Q: What does PBEsol give for TiPd$_{2}$Co intermetallic in P4/mmm (on the lattice of HfPd2Co)?
A: The avg. NN distance r$_{NN}$ is 2.711 Å and the mean Ti-site bond distance (CN = 12) is 2.732 Å.

Task: estimate the r²SCAN result for AuCuFe2O4 in P-6m2 (on the lattice of AgCuFe2O4) (remark: doubtful: a control may not isolate what it is meant to, or may not be quite as described).
Answer: avg. NN distance r$_{NN}$ 1.928 Å and mean Au-site bond distance (CN = 2) 2.029 Å